Calculated properties

Calculations on an H atom (of a hydroxyl; nearest O at 0.971 and 2.34 Å; its O has Zn at 2.06 Å (which has 4 O), Ga at 2.07 Å (6 O), In at 2.50 Å (4 O)) at interstitial H (charge -1; as a hydroxyl; nearest metals Ga at 2.4 Å, Zn at 2.5 Å, In at 2.6 Å, Zn at 2.8 Å and Zn at 2.8 Å) in non-crystalline In–Ga–Zn oxide with [In]:[Ga]:[Zn] = 1:3:2 with r2SCAN meta-GGA (remark: such values missed their lab check, which had only other elements; a learned potential made the glass; metals trap two of the electrons, and in HSE06 such forms are almost never as stable as charge +1) yield a nuclear quadrupole coupling constant C_Q of ²H of 0.287 MHz and a quadrupole asymmetry parameter η of 0.03.

With r2SCAN meta-GGA, we obtain for an H atom (of a hydroxyl; nearest O at 0.969 and 2.41 Å; its O has Zn at 2.03 Å (which has 4 O), Zn at 2.11 Å (3 O), Zn at 2.16 Å (4 O)) at interstitial H (charge -1; as a hydroxyl; nearest metals Zn at 2.4 Å, Zn at 2.4 Å, Zn at 2.7 Å, Zn at 2.8 Å and Zn at 2.9 Å) in amorphous indium-zinc oxide (1:3 In:Zn) (remark: such values missed their lab check, which had only other elements; a learned potential made the glass; it may ionize in a larger cell; metals trap two of the electrons, and in HSE06 such forms are almost never as stable as charge +1; includes a lasting rearrangement of the glass) a nuclear quadrupole coupling constant C_Q of ²H of 0.297 MHz and a quadrupole asymmetry parameter η of 0.05.